First-principles data

When pyrochlore Tl$_2$Mn$_2$O$_7$ (share: 10) is calculated with HSE06 with 10% exact exchange, the HSE06 gap at a Fock exchange fraction of 10% is 0.00 eV. Experiment gives it an optical gap of 1.6 eV (pyrochlore, 295 K, approximate, from onset of optical conductivity, reflectivity Kramers-Kronig analysis).
We ran HSE06 with 10% exact exchange on Ba$_5$Rh$_6$O$_{18}$ in Im$\bar{3}$ (share: 10) and found that its HSE06 gap at a Fock exchange fraction of 10% is 0.00 eV.